Computed values

With DD-r2SCAN, we obtain for fluorine substituting for oxygen (FO) in alpha-quartz GeO2 [#152] (μ_tot(q = 0) = 1 μB, μ_tot(q = -1) = 0 μB, q = 0 in a metastable atomic configuration) (remark: one charge is never the lowest (negative U); it has rearranged away from the named sites; the carrier moves to other atoms on the way, and a lower barrier may exist; one vibration describes it poorly; from an extrapolated curve; such barriers missed their lab check, and real ones can be far lower) a classical hole-capture energy barrier from the crossing of the configuration-coordinate curves, initial charge -1 of 2.40 eV.
Calculations on the reaction Co(acac)3(g) + 2 SiH4(g) → CoSi2(s) + 9/2 C2H2(g) + 6 CO(g) + 10 H2(g) (acac: acetylacetonate) with RPBE//rev-vdW-DF2 (remark: this method missed its lab check, putting depositions too far uphill) yield a ΔE_elec of reaction of 16.32 eV, a reaction free energy at 200 °C with each gas at 1 bar of 2.09 eV, a reaction free energy at 300 °C with each gas at 1 bar of -0.40 eV and a reaction free energy at 400 °C with each gas at 1 bar of -2.91 eV.
With HSE06 hybrid DFT, we obtain for H interstitial in low-density amorphous InGaZnO4 (5.53 g/cm³) (mean for 4 sites with 2 indium and 1 zinc next to the hydroxyl oxygen) (remark: a learned potential made the glass; not checked against measurements) a lowest single-hop oxygen-to-oxygen proton migration barrier, charge +1 of 0.86 eV.
With optB88-vdW//rev-vdW-DF2, we obtain for MoOCl4(g) + 2 Al(CH3)3(g) = Mo(s) + 2 Al(CH3)Cl2(g) + CO(g) + 3 CH4(g) (remark: this method missed its lab check, putting depositions too far uphill) a ΔE_elec of reaction of -3.42 eV, a reaction free energy at 200 °C with each gas at 1 bar of -5.10 eV, a reaction free energy at 300 °C with each gas at 1 bar of -5.44 eV and a reaction free energy at 400 °C with each gas at 1 bar of -5.77 eV.
Calculations on an O atom (neighbours Ga at 1.84 Å (which has 4 O), Ga at 1.91 Å (4 O), Ga at 2.01 Å (3 O); 2.95 Å from the defect) at an O vacancy (charge 0; the missing O was bonded to 3 Ga; nearest metals Ga at 1.4 Å, Ga at 1.5 Å, Ga at 2.3 Å, Ga at 3.3 Å and Ga at 3.3 Å) in non-crystalline Ga2O3 with r2SCAN with a full core hole (remark: such values missed their lab check; a learned potential made the glass) yield a chemical shift of the O K absorption edge onset vs. the same atom with the defect absent of 0.69 eV and an O K-edge XAS centroid shift vs. the same atom in the defect-free structure of 0.19 eV.
Calculations on an ordered monolayer of the phosphonic acid C10H6F17O3P (R-PO(OH)2 → RPO3H* + H*, R = 1H,1H,2H,2H-perfluorodecyl, H* on a surface anion) on pristine AlN(10-10) with rev-vdW-DF2 (remark: not checked against measurements; a small difference, which magnifies errors; at one density or more, protons moved, so the layer isn't quite the equation's product) yield an incremental reaction energy per added molecule (2.16 → 2.59 nm⁻², negative if exothermic) of -6.1 eV and an incremental reaction energy per added molecule (2.59 → 3.24 nm⁻², negative if exothermic) of -8.3 eV.
Calculations on *CH3CCH3 → *CH3CCH2 + *H on Ni2Al3(10-11) (Al-terminated) with rev-vdW-DF2 yield a length of the breaking C-H bond in the transition state of 1.75 Å, an abs(ν_imag) at the TS, rigid slab of 733 cm⁻¹, a net Bader charge on the adsorbate in the activated complex of -1.54 e and a ZPVE correction to the forward barrier height of -0.16 eV.
Calculations on gaseous Ge(allyl)Me3 (name: (allyl)trimethylgermane) with binary-encounter-Bethe (BEB) theory on G0W0 levels//ωB97X-D3(BJ) (remark: not checked against measurements) yield a Maxwellian-averaged ionization rate coefficient at an electron temperature of 2 eV of 5.8e-16 m³/s, a Maxwellian-averaged ionization rate coefficient at an electron temperature of 3 eV of 4.6e-15 m³/s, a Maxwellian-averaged ionization rate coefficient at an electron temperature of 5 eV of 3e-14 m³/s and a Maxwellian-averaged ionization rate coefficient at an electron temperature of 10 eV of 1.6e-13 m³/s.
With RPBE-D3//r2SCAN+rVV10, we obtain for O2 on Cl-terminated Ge(111), all top-layer Ge dangling bonds capped by Cl (molecular adsorption, coverage 0.80 nm⁻²) (remark: not checked against measurements) a ΔE_ads (negative means binding) of -0.07 eV.
Calculations on a Ge vacancy near the interface in a HfO2/SiO2/Si0.75Ge0.25(001) stack, Si0.75Ge0.25 strained to Si (d = 4.5 Å from interface 4 on the Si0.75Ge0.25 side, lower Si0.75Ge0.25 (001) face contacting SiO2, 1×Ge + 3×Si coordination) with HSE06 hybrid DFT (remark: one site in one model) yield a net spin magnetic moment in charge state 0 of 0.00 Bohr magnetons and a d_min(Si–Si) across the vacancy, q = 0 of 2.77 Å.
Calculations on chromium substituting for silicon (CrSi) in zinc blende Si0.5Ge0.5 (an ordered alloy, charge -1, spin 3/2, about C3v symmetry, nucleus: Cr with 4 Ge at 2.45 to 2.46 Å, part of the defect and with the most spin) with PBEsol on HSE06 geometries (remark: transition-metal guests' couplings missed their lab check; may be spin-contaminated; the orbital term is left out, and may be large) yield a ⁵³Cr isotropic hyperfine parameter a of 8.36 MHz and a ⁵³Cr dipolar hyperfine coupling A_dip (A∥ = A_iso + 2A_dip) of -0.93 MHz.
Calculations on an O atom (bonded to 2 In and 2 Ga; 3.58 Å from the defect) at an O vacancy holding two H (charge +2; as one H on metal and a hydroxyl; the missing O was bonded to 4 In; nearest metals In at 2.1 Å, In at 2.2 Å, In at 2.5 Å, In at 2.6 Å and Ga at 3.6 Å) in amorphous indium gallium oxide with an atomic In:Ga ratio of 2:1 with r2SCAN meta-GGA (remark: not checked against measurements; a learned potential made the glass; without the cell's charged background, about 0.2 eV higher per unit of positive charge; with the core hole its sign may differ) yield an O 1s XPS binding energy shift (initial-state approximation) referenced to the mean of all O sites in the defect-free film of 0.17 eV and an initial-state O 1s core-level binding energy shift relative to the same atom in the defect-free structure of 0.12 eV.
With r2SCAN meta-GGA, we obtain for gold diffusing interstitially in zircon-type ZrSiO4 (path: the lowest for long-range travel along one line, charge -1) (remark: a rival form or path lies close; not checked against measurements) a diffusion barrier at -1.5% volume change under isotropic (hydrostatic) strain of 0.336 eV, a diffusion barrier at +1.5% volume change under isotropic (hydrostatic) strain of 0.260 eV, an activation energy for migration under -2% biaxial strain in the (001) plane of 0.439 eV, an activation energy for migration under +2% biaxial strain in the (001) plane of 0.087 eV, a migration energy at -1% strain under uniaxial stress along [100], most favorable orientation of 0.330 eV and a migration energy at +1% strain under uniaxial stress along [100], most favorable orientation of 0.230 eV.
Calculations on rhodium substituting for magnesium (RhMg) in magnesium oxide MgO (charge -1, spin 1, about Oh symmetry, nucleus: Rh with 6 O at 2.28 Å, part of the defect and with the most spin) with PBEsol on HSE06 geometries (remark: transition-metal guests' couplings missed their lab check; the orbital term is left out, and may be large) yield an isotropic ¹⁰³Rh hyperfine coupling a of 42.9 MHz and an anisotropic ¹⁰³Rh hyperfine constant b (A∥ = a + 2b) of 0.00 MHz.
Calculations on gaseous AuMe2(PMe3) (name: dimethyl(trimethylphosphine)gold) with binary-encounter-Bethe (BEB) theory on G0W0 levels//ωB97X-D3(BJ) (remark: not checked against measurements) yield a Maxwellian-averaged ionization rate coefficient at an electron temperature of 2 eV of 1.6e-15 m³/s, a Maxwellian-averaged ionization rate coefficient at an electron temperature of 3 eV of 9e-15 m³/s, a Maxwellian-averaged ionization rate coefficient at an electron temperature of 5 eV of 4.7e-14 m³/s and a Maxwellian-averaged ionization rate coefficient at an electron temperature of 10 eV of 2.2e-13 m³/s.
With DFT-LDA, we obtain for the Σ7(321)[-111] symmetric tilt GB of CsCl-type RuAl with Co replacing Ru (1.0 solute atoms/nm²) (remark: the functionals differ on the solute's moment) a Co impurity moment of 0.00 Bohr magnetons.
With r2SCAN+rVV10//rev-vdW-DF2, we obtain for the reaction SiH2Cl2* → SiH2Cl* + Cl* on Si-terminated tetragonal WSi2(112) precovered with 4.8 CH3 per nm² (slab cell with a surface area of 1.24 nm²) (remark: not checked against measurements; the surface itself rearranges; the layer rearranges into a higher form than its reference, and a lower one may exist) a reaction energy relative to isolated adsorbed species, without coadsorbate interactions of 0.48 eV.
With HSE06 on r2SCAN geometries, we obtain for a Ga atom (bonded to 4 O; to 5 O without the defect; 2.37 Å from the defect) at an O vacancy (charge 0; the missing O was bonded to 1 In and 2 Ga; nearest metals In at 1.6 Å, Ga at 1.7 Å, Ga at 2.4 Å, Ga at 3.2 Å and Ga at 3.7 Å) in amorphous indium gallium oxide with an atomic In:Ga ratio of 1:2 (remark: such values missed their lab check; a learned potential made the glass) a ⁷¹Ga quadrupole coupling constant (C_Q) of 31.5 MHz.
With rev-vdW-DF2, we obtain for N2H4(ads) on Ru(0001) at a preadsorbed hfac coverage of 1.3 nm⁻² (1.59 nm² cell, hfac: hexafluoroacetylacetonate) an adsorbate net charge from Bader charge analysis of 0.31 e, a ΔΦ_ads of -0.51 eV and a highest harmonic vibrational frequency of the adsorbate of 3385 cm⁻¹.
With harmonic transition-state theory on RPBE//rev-vdW-DF2, we obtain for the dissociation of adsorbed NHN into adsorbed N2 and H on Rh(100) a log10 k_fwd (s⁻¹) at 200 °C of 5.8, a log10 k_fwd (s⁻¹) at 300 °C of 7.2, a log10 k_fwd (s⁻¹) at 400 °C of 8.1 and a log10(k_rev/s⁻¹) at 300 °C, per site at unit coverages of 2.9.
With HSE06 hybrid DFT, we obtain for an O vacancy near the interface of orthorhombic HfO2(100) on amorphous Al2O3 (2.1 Å inside o-HfO2 from interface #2, site with 3 Hf neighbours) (remark: one site in one model; this method missed its lab check; includes rebonding) a configuration coordinate displacement ΔQ for the 0/-2 transition of 7.7 amu^½ Å.
With binary-encounter-Bethe (BEB) theory on G0W0 levels//ωB97X-D3(BJ), we obtain for gaseous AlPhCl (name: chloro(phenyl)aluminium) (remark: this method missed its lab check) a maximum total EI cross section of 20.8 Å².
Calculations on the bimolecular gas-phase exchange GaF3 + SiCl(CH3)3 → GaClF2 + SiF(CH3)3 with transition-state theory with Eckart tunneling on PW6B95-D3(BJ)//ωB97X-D3(BJ) (remark: not checked against measurements; overstated, as the saddle lies below the reactants) yield a log10(k∞/cm³ molecule⁻¹ s⁻¹) at 100 °C of -10.5, a log10(k∞/cm³ molecule⁻¹ s⁻¹) at 200 °C of -11.3, a log10(k∞/cm³ molecule⁻¹ s⁻¹) at 300 °C of -11.9 and a log10(k∞/cm³ molecule⁻¹ s⁻¹) at 400 °C of -12.2.
With r2SCAN meta-GGA, we obtain for the recoil ejection of Cl from the surface of initially bare Si(100), with buckled dimers (p(2×2)), then modified (added Cl: 8.5 per nm²) (kick along the outward normal to the Cl atom, which has 1 Cl-Si bond to the surface and is outermost, 1.18 nm² cell at 0 K) (remark: Bader's method divides the host's own bonds unreliably) a mean Bader charge on the bonded Si neighbors before the kick of 2.02 e.
Calculations on an In atom (bonded to 6 O at 2.07 to 2.36 Å) in a-In–Ga–Zn–O with cation ratio In:Ga:Zn = 1:3:6 (defect-free quenched configuration #7) with r2SCAN with semicore states (remark: such values missed their lab check, which had only other elements; a learned potential made the glass; the sign means little, as η is near 1) yield a ¹¹⁵In quadrupolar coupling constant C_Q of 247 MHz.
With r2SCAN ΔSCF on r2SCAN+rVV10 geometries, we obtain for an O atom (bonded to C; 3.0 Å above the adsorbate-free surface's top heavy atom; one of 3 alike) of intact adsorbed Mo(CO)6 on HfO2(001) (monoclinic, clean surface) (surface concentration Γ = 0.95 nm⁻²) (remark: not checked against measurements; the surface is metastable, as it has a lower form; a bond of the surface opens) a core-level O 1s binding-energy shift relative to O bonded to C in gaseous hexacarbonylmolybdenum of -1.40 eV, an initial-state part of the O 1s shift (relative to O bonded to C in gaseous hexacarbonylmolybdenum) of -0.46 eV and a final-state (screening) part of the O 1s shift (relative to O bonded to C in gaseous hexacarbonylmolybdenum) of -0.94 eV.
Calculations on an extra Ti atom in amorphous AlN (charge 0, mean over cells' lowest sites) with r2SCAN+rVV10 on r2SCAN geometries (remark: not checked against measurements; a learned potential made the glass) yield an insertion energy relative to bulk Ti of 0.80 eV and a solution energy relative to a free Ti atom of -4.08 eV.
Calculations on Al on Si's site next to Al on Si's site in 4H-SiC [P63mc] (4H polytype, charge -1, spin 1/2, on the hexagonal site of Si and the hexagonal site of Si, about Cs symmetry, nucleus: C with 2 Si at 1.83 to 1.84 Å and 2 Al at 2.00 Å, with the most spin) with HSE06 hybrid DFT yield an A_iso(¹³C) of 25.5 MHz, a ¹³C anisotropic hyperfine parameter b (A∥ = a + 2b) of 34.9 MHz, a net unpaired spin inside the atomic Voronoi polyhedron of 0.354 electrons, a PAW-sphere s spin population of the atom of 0.010 electrons and an atomic p spin population ρp (PAW sphere) of 0.198 electrons.
Calculations on gaseous SiMe(OEt)2 (name: diethoxo(methyl)silicon) with binary-encounter-Bethe (BEB) theory on G0W0 levels//ωB97X-D3(BJ) (remark: not checked against measurements) yield a position of the maximum in the electron ionisation cross-section of 76 eV.
With r2SCAN+rVV10, we obtain for the reaction C5H5* → C5H4* + H* (ligand's decomposition on a metal; following CpH → C5H5* + H) on bare Ta(110) facet (in-plane supercell area 1.23 nm²) an activation barrier of 0.76 eV and a reverse barrier of 1.39 eV.
With G0W0@ωB97X-D3(BJ)//ωB97X-D3(BJ), we obtain for gaseous Sn(OH)(Me-amd) (name: (N,N'-dimethylacetamidinato)(hydroxo)tin) (remark: not checked against measurements) a binding energy of occupied level 8 counted down from the HOMO, degenerate levels counted once of 13.9 eV, a binding energy of occupied level 9 counted down from the HOMO, degenerate levels counted once of 14.3 eV, a binding energy of occupied level 10 counted down from the HOMO, degenerate levels counted once of 14.6 eV, a binding energy of occupied level 11 counted down from the HOMO, degenerate levels counted once of 14.7 eV, a binding energy of occupied level 12 counted down from the HOMO, degenerate levels counted once of 15.0 eV and a binding energy of occupied level 13 counted down from the HOMO, degenerate levels counted once of 15.5 eV.
Calculations on [V(SO4)(H2O)5]⁺ dissolved in water (octahedral, triplet, ligand bound by 1 sulfuryl O; ligand, in any protonation state: sulfate) with ωB97M-V/SMD//B3LYP-D4 with no outer waters yield a highest occupied orbital eigenvalue εH of -10.345 eV, an E_LUMO (possibly a diffuse state) of -0.846 eV, a ΔE_solv (continuum model) of -564.4 kJ/mol and a total dipole moment (COM origin) of 29.78 D.